Pt4CoNiCu8 (P2/m) / r²SCAN / formation energy: -0.05 eV per atom
AgCNO (R-3) / r2SCAN+D3(BJ)-ATM / formation energy: 0.34 eV per atom